First-principles data

compound & symmetry & case & functional & remark & substitution energy [eV] \\
\hline
CdHgTe2 & P3m1 & Sb substituting for Hg, 1 in 9 & SevenNet-l3i5 (machine-learned potential) & - & 0.8 \\
rhombohedral Ga4Al2N5P & R3 & point defect As(N) (site 3 of 3), 1 of 10 replaced & MS-B86bl & doubtful: it includes the strain energy of another functional's geometry & 2.1 \\
TaNb6C3N4 & Cm & O substituting for N (site 4 of 4), 1 in 12 & HSE & doubtful: it includes the strain energy of another functional's geometry & -2.1 \\
trigonal YSc2 & P-3m1 & point defect Hf(Y), 1 of 9 replaced & r2SCAN+D3(BJ) & - & 0.2 \\
orthorhombic KCuS & Pnma & point defect Ni(Cu), 1 of 8 replaced & GGA-PBEsol & - & 0.7 \\
HfSe3 & - & point defect S(Se) (3-fold site) in a sheet, 1 of 48 replaced & HSE & doubtful: it includes the strain energy of another functional's geometry & -0.2 \\
tetragonal CdHg2ZnTe4 & P-42m & point defect Sb(Zn), 1 of 4 replaced & r2SCAN+D4 & doubtful & 2.4 \\
InGa3Al2N6 & P3m1 & Cd substituting for Ga (site 1 of 3), 1 in 12 & GGA-PBEsol & - & 3.5 \\
orthorhombic Cu2O3 & Fdd2 & point defect Pd(Cu), 1 of 12 replaced & GGA-PBEsol & - & 0.3 \\
rhombohedral Cr3GaN & R-3m & point defect Hg(Ga), 1 of 7 replaced & SevenNet-l3i5 (machine-learned potential) & - & 1.2 \\
tetragonal Ga5PSb4 & I-4 & point defect Sn(Ga) (next to 4 Sb), 1 of 20 replaced & PET-OMat-S (machine-learned potential) & - & 0.6 \\
Hf3Zr2S4Se6 & - & point defect Bi(Hf) (next to 6 Se) in a sheet, 1 of 6 replaced & r2SCAN+rVV10 & doubtful: it includes the strain energy of another functional's geometry & 4.6 \\
Pt3In2 & P63/mmc & Re substituting for Pt, 1 in 24 & r2SCAN+rVV10 & - & 2.9 \\
monoclinic GeSi5 & Cc & point defect P(Si) (site 3 of 5), 1 of 60 replaced & PET-OMat-S (machine-learned potential) & - & 0.0 \\
SrMg2SnSi & I4mm & Sb substituting for Sn, 1 in 5 & MACE-MPA-0 (machine-learned potential) & - & -0.3 \\
tetragonal CsK2CoO2 & I4/mmm & point defect Rb(Cs), 1 of 5 replaced & r²SCAN & - & 0.1 \\